First-principles data

When the band of the O-H stretch of OH bonded to Hf (the higher in wavenumber of 2 such; one mode per cell) at the reacting site after the step O-HfCl2(OH)* + H2O → O-HfCl(OH)2* + HCl (earlier: HfCl4 binds at O-H and loses Cl as HCl, then H2O replaces the grafted group's Cl with OH, releasing HCl) on α-cristobalite SiO2(101) surface with 4.9 single silanol groups per nm² (slab model with a cell area of 1.6 nm²) is calculated with PBEsol (remark: the product may have lower forms), the mean length of the stretching bonds is 0.964 Å.